Computed values

According to binary-encounter-Bethe (BEB) theory on G0W0 levels//ωB97X-D3(BJ), gaseous NHBr2 (name: dibromoamine) (remark: this method missed its lab check) has a peak value of the total electron ionisation cross-section Q_ion of 10.7 Å².
According to rev-vdW-DF2, the dissociation of adsorbed CH3CH2CH3 into adsorbed CH3CH2CH2 and H on the Si/Ti-terminated Ti5Si3(0001) surface (remark: not checked against measurements; the program warned about an electronic state) has a surface reaction energy ΔE, each adsorbate in its own cell of -1.89 eV.
According to RPBE on rescaled r2SCAN geometries, a free-standing [10-10] nanowire (d = 0.79 nm) of Al3Ir (space group P63/mmc, No. 194) (24 atoms per unit cell, composition Al18Ir6) has an electronic density of states at the Fermi energy, N(E_F) of 0.477 states/(eV atom).
According to RPBE on rescaled r2SCAN geometries, P trapped at a vacancy of Ni in Ni2Al3 (space group P-3m1) (P next to 8 Al and 3 Ni) (remark: not checked against measurements) has a binding energy of interstitial phosphorus to the vacancy excluding ZPE (positive for attraction) of 0.92 eV and a P–vacancy binding energy (relative to interstitial P, positive for attraction, with r2SCAN ZPE correction) of 0.93 eV.
At the DD-r2SCAN level, Sn on Si's site next to interstitial F in diamond cubic Si (space group Fd-3m) (net spin 1 μB at charge 0 and 0 μB at charge -1, in a metastable form at charge 0) (remark: one charge is never the lowest (negative U)) shows a total mass-weighted distortion ΔQ (0/-1) of 1.48 amu^½ Å and a maximum ionic displacement between the 0 and -1 charge states of 0.10 angstrom.
At the rev-vdW-DF2 level, the SiHI2 adsorbate on the Si termination of NbSi2(10-12) with an existing CH3O adlayer (7.8 CH3O nm⁻²) (A = 1.53 nm²) (remark: this method missed its lab check on clean surfaces; the surface itself rearranges; includes a transfer of charge that depends on the cell, and is probably overstated; an adsorbed state may be short-lived; it binds differently on the clean surface) shows a change in E_ads with respect to the pristine surface (positive = less strongly bound) of 1.47 eV.
At the RPBE on r2SCAN geometries level, one impact of a neutral 35 eV Ar atom on bare amorphous Al2O3 (at normal incidence, lateral offsets 0.79 Å from O (0.6 Å down from the top) and 0.88 Å from Al (1.2 Å down from the top), surface at 0 K, at F_max on the projectile) (remark: not checked against measurements; one trajectory, not a mean; a learned potential made the glass) shows a relative potential energy (reference: substrate at rest, projectile far from the surface) of 18.54 eV.
At the r2SCAN+rVV10 level, N adatom on clean m-WO3(001) (coverage 0.92 per nm², reacted: NO (with O from the surface, on W)) (remark: not checked against measurements; other products may be lower) shows a ΔE_ads, reactive, from the gas phase (exothermic < 0) of -1.95 eV.
At the r2SCAN+rVV10 level, SiH2(NEt2)2 adsorbed on bare Cu2O(111) (undissociated, 0.81 molecules/nm²) (remark: not checked against measurements; at best metastable, as a reacted form is lower in r2SCAN+rVV10) shows an E_slab+ads − E_slab − E_ads,free of -1.92 eV.
According to PBE0-D3(BJ) on r2SCAN+rVV10 geometries, one N2 molecule in Y2O3 glass (most favorable site in one cell, center to nearest glass atom 1.04 Å before insertion, shortest contact after insertion 2.46 Å for N–Y) (remark: not checked against measurements; a learned potential made the glass; bonds of the glass change) has a solution energy (relative to the free gas, negative if bound) of 0.62 eV.
At the ωB97M-V/SMD//B3LYP-D4 with no outer waters level, aqueous [MoO2(C6H4O2)(C6H5O2)(H2O)]⁻ (distorted octahedral, singlet, ligand bound by 3 phenolic O, protonated at phenolic O; ligand, in any protonation state: catecholate) shows a Mo charge in Knizia's intrinsic atomic orbital scheme of 1.85 e, an intrinsic atomic orbital (IAO) charge of the C6H5O2 ligand of -0.54 e, an intrinsic atomic orbital (IAO) charge of the C6H4O2 ligand of -1.08 e, a mean IAO partial charge per oxo oxygen of -0.66 e, an IAO fragment charge of coordinated H2O of 0.09 e and a q_IAO(most positive H) of 0.423 e.
At the r2SCAN level, an O atom (bonded to 1 In, 1 Ga and 1 Zn; 3.87 Å from the defect) at interstitial H (charge +1; as a hydroxyl; nearest metals Zn at 2.5 Å, In at 2.5 Å, Ga at 2.7 Å, In at 2.7 Å and In at 2.9 Å) in amorphous In-Ga-Zn oxide (In:Ga:Zn = 2:1:1) (remark: not checked against measurements; a learned potential made the glass; includes a lasting rearrangement of the glass; without the cell's charged background, about 0.2 eV higher per unit of positive charge; with the core hole its sign may differ) shows an initial-state O 1s core-level binding energy shift relative to the O average in the defect-free film of -0.46 eV and an initial-state chemical shift of the O 1s XPS binding energy from the same atom's defect-free value of 0.04 eV.
At the r2SCAN on r2SCAN+rVV10 geometries level, reacted SiCl4 (split into Cl3Si (on La and O) and Cl (on La)) on bare hexagonal La2O3(0001) (coverage 0.83 per nm²) (remark: other products may be lower) shows a ΔE_vac (adsorbate-covered minus adsorbate-free surface) of 0.54 eV.
According to PW6B95-D3(BJ)//ωB97X-D3(BJ), the reactant complex of the gas-phase abstraction Ru(cod)(CO)3 + NH2 → Ru(cyclo[CH2CH2CHCHCH2CHCHCH])(CO)3 + NH3 (doublet; cod: 1,5-cyclooctadiene) (remark: not checked against measurements) has an enthalpy relative to the separated reactants at 298 K of -11.1 kJ mol⁻¹.
At the r2SCAN level, an O atom (bonded to 3 Ga; 3.82 Å from the defect) at interstitial H (charge +1; as a hydroxyl; nearest metals Ga at 2.4 Å, Ga at 2.4 Å, Ga at 3.0 Å, Ga at 3.1 Å and In at 3.4 Å) in non-crystalline In-Ga oxide of metal composition In:Ga = 1:2 (remark: such values missed their lab check; a learned potential made the glass) shows a ¹⁷O C_Q of 6.04 MHz and an electric-field-gradient (EFG) asymmetry η of 0.34.
According to binary-encounter-Bethe (BEB) theory on G0W0 levels//ωB97X-D3(BJ), gaseous BHBr2 (name: dibromoborane) (remark: not checked against measurements) has a Maxwellian-averaged ionization rate coefficient at an electron temperature of 2 eV of 2.6e-16 m³/s, a Maxwellian-averaged ionization rate coefficient at an electron temperature of 3 eV of 2.4e-15 m³/s, a Maxwellian-averaged ionization rate coefficient at an electron temperature of 5 eV of 1.6e-14 m³/s and a Maxwellian-averaged ionization rate coefficient at an electron temperature of 10 eV of 8.1e-14 m³/s.